a-La0.6Si0.4O1.46N0.16 on top of 4H-SiC
functional: r2SCAN with hybrid band edges
remark: a learned potential made the glass
hole tunneling barrier: 0.919 eV